{"formula": "Al adatom on Al-terminated fluorite AuAl2(111)", "case": "most stable termination, unreconstructed", "xc": "DFT-PBEsol", "remark": "not checked against measurements; this ideal face wouldn't be stable in equilibrium", "effective formation energy at 300 °C relative to the stoichiometric bulk crystal [eV]": 0.06}
{"formula": "ZrSi", "sg": "Cmcm", "case": "Si vacancy", "xc": "DFT-r2SCAN", "remark": "this method missed its lab check on diffusion in compounds", "effective E_f of the defect in stoichiometric material at 300 °C [eV]": 2.27}
{"formula": "Si monovacancy on the Y termination of CrB-type YSi(010)", "case": "most stable termination, unreconstructed", "xc": "DFT-r2SCAN", "remark": "not checked against measurements; uses lower magnetic states in which it wasn't relaxed; this ideal face wouldn't be stable in equilibrium", "effective formation energy at 300 °C relative to the stoichiometric bulk crystal [eV]": 1.65}
{"formula": "Al3 Os2", "sg": "I4/mmm, #139", "case": "V_Al", "xc": "DFT-r2SCAN", "remark": "this method missed its lab check on diffusion in compounds; uses lower magnetic states in which it wasn't relaxed", "effective E_f of the defect in stoichiometric material at 300 °C [eV]": 2.53}
{"formula": "Al2 Cu1", "sg": "I4/mcm, #140", "case": "V_Al", "xc": "DFT-r2SCAN", "remark": "this method missed its lab check on diffusion in compounds", "effective E_f of the defect in stoichiometric material at 300 °C [eV]": 1.22}
{"formula": "V adatom on C40 VSi2(0001) (Si/V-terminated)", "case": "non-reconstructed surface", "xc": "DFT-PBEsol", "remark": "not checked against measurements; its lowest form is V on Si's site plus Si adatom; uses lower magnetic states in which it wasn't relaxed; this ideal face wouldn't be stable in equilibrium", "effective formation energy at 300 °C relative to the stoichiometric bulk crystal [eV]": 1.10}
{"formula": "atomic silicon adsorbed on the Si-terminated (021) surface of HfSi2 in the C49 structure", "case": "non-reconstructed surface", "xc": "DFT-r2SCAN", "remark": "not checked against measurements; another, rearranged cut of this plane is lower; this ideal face wouldn't be stable in equilibrium", "effective formation energy at 300 °C relative to the stoichiometric bulk crystal [eV]": -0.46}
{"formula": "adsorbed Rh atom on Rh/Si-terminated RhSi(010) (MnP structure)", "case": "non-reconstructed surface", "xc": "RPBE", "remark": "not checked against measurements", "effective formation energy at 300 °C relative to the stoichiometric bulk crystal [eV]": 0.34}
{"formula": "Co1 Si1", "sg": "P213, #198", "case": "Si_Co–V_Co defect complex", "xc": "DFT-r2SCAN", "remark": "this method missed its lab check on diffusion in compounds", "effective E_f of the defect in stoichiometric material at 300 °C [eV]": 4.89}
{"formula": "Mo5Si3", "sg": "I4/mcm", "case": "Si on Mo's site paired with one Mo vacancy", "xc": "DFT-PBEsol", "remark": "the same calculation in r2SCAN missed its lab check on diffusion in compounds", "effective E_f of the defect in stoichiometric material at 300 °C [eV]": 2.73}
{"formula": "Al3 Sc1", "sg": "Pm-3m, #221", "case": "Sc_i", "xc": "DFT-r2SCAN", "remark": "not checked against measurements; its lowest form is Sc on Al's site plus Al interstitial", "effective E_f of the defect in stoichiometric material at 300 °C [eV]": 4.33, "binding energy (Sc on Al's site and Al interstitial, energy released on pairing) [eV]": 0.53}
{"formula": "adsorbed Al atom on Al/Rh-terminated RhAl(110) (CsCl structure)", "case": "non-reconstructed surface", "xc": "DFT-PBEsol", "remark": "not checked against measurements", "effective formation energy at 300 °C relative to the stoichiometric bulk crystal [eV]": 0.82}
{"formula": "the Al adatom on Al-terminated D023 Al3Zr(112)", "case": "ideal cut, lowest-energy termination", "xc": "DFT-r2SCAN", "remark": "not checked against measurements; may include the magnetism of the slab's underside", "effective formation energy at 300 °C relative to the stoichiometric bulk crystal [eV]": 0.40}
{"formula": "Ru monovacancy on the Al termination of Os2Al3-type Ru2Al3(101)", "case": "most stable termination, unreconstructed", "xc": "RPBE", "remark": "not checked against measurements; its lowest form is Al vacancy plus Al on Ru's site; this ideal face wouldn't be stable in equilibrium; uses lower magnetic states in which it wasn't relaxed", "effective formation energy at 300 °C relative to the stoichiometric bulk crystal [eV]": 0.99}
{"formula": "the Li vacancy on Al/Li-terminated L12 Al3Li(111)", "case": "top atoms shifted to the lowest form found in the cut's own cell", "xc": "DFT-PBEsol", "remark": "not checked against measurements; its lowest form is Al vacancy plus Al on Li's site; this form of the face wouldn't be stable in equilibrium", "effective formation energy at 300 °C relative to the stoichiometric bulk crystal [eV]": 0.63}
{"formula": "Si2 Ti1", "sg": "Cmcm, #63", "case": "V_Ti-V_Si divacancy", "xc": "DFT-PBEsol", "remark": "the same calculation in r2SCAN missed its lab check on diffusion in compounds", "effective E_f of the defect in stoichiometric material at 300 °C [eV]": 2.20}
{"formula": "Hf1 Si1", "sg": "Pnma, #62", "case": "Hf_Si–V_Si defect complex", "xc": "DFT-PBEsol", "remark": "the same calculation in r2SCAN missed its lab check on diffusion in compounds", "effective E_f of the defect in stoichiometric material at 300 °C [eV]": 6.08}
{"formula": "Al3 Y1", "sg": "P63/mmc, #194", "case": "V_Y", "xc": "RPBE", "remark": "the same calculation in r2SCAN missed its lab check on diffusion in compounds", "effective E_f of the defect in stoichiometric material at 300 °C [eV]": 1.61}
{"formula": "the Sc adatom on Al/Sc-terminated C15 Al2Sc(110)", "case": "ideal cut, lowest-energy termination", "xc": "DFT-PBEsol", "remark": "not checked against measurements; its lowest form is Sc on Al's site plus Al adatom; uses lower magnetic states in which it wasn't relaxed; this ideal face wouldn't be stable in equilibrium", "effective formation energy at 300 °C relative to the stoichiometric bulk crystal [eV]": 0.68}
{"formula": "Al adatom on the CuAl(11-1) surface terminated by Al atoms (bulk space group C2/m)", "case": "lowest-energy p(1×1) displacement pattern found for the top atoms, Miller indices for β = 125°", "xc": "DFT-PBEsol", "remark": "not checked against measurements; its lowest form is Al vacancy plus 2 × Al adatom; a lower form of the defect may exist; this form of the face wouldn't be stable in equilibrium", "effective formation energy at 300 °C relative to the stoichiometric bulk crystal [eV]": -0.17}
{"formula": "Al3 Cu2", "sg": "P-3m1, #164", "case": "Al_i", "xc": "RPBE", "remark": "not checked against measurements", "effective E_f of the defect in stoichiometric material at 300 °C [eV]": 1.16}
{"formula": "Ru2 Si1", "sg": "Pnma, #62", "case": "V_Ru-V_Si divacancy", "xc": "DFT-PBEsol", "remark": "the same calculation in r2SCAN missed its lab check on diffusion in compounds; its lowest form is 2 × Ru vacancy plus Ru on Si's site", "effective E_f of the defect in stoichiometric material at 300 °C [eV]": 3.73}
{"formula": "single aluminum atom adsorbed on the Al-terminated (112) facet of Al3Hf in the D022 phase", "case": "surface reconstructed within the as-cleaved cell, lowest-energy structure found", "xc": "DFT-PBEsol", "remark": "not checked against measurements", "effective formation energy at 300 °C relative to the stoichiometric bulk crystal [eV]": 0.55}
{"formula": "Si vacancy on Si/W-terminated W5Si3-type W5Si3(101)", "case": "non-reconstructed surface", "xc": "DFT-PBEsol", "remark": "not checked against measurements; its lowest form is W vacancy plus W on Si's site; another, rearranged cut of this plane is lower; this ideal face wouldn't be stable in equilibrium", "effective formation energy at 300 °C relative to the stoichiometric bulk crystal [eV]": 1.91}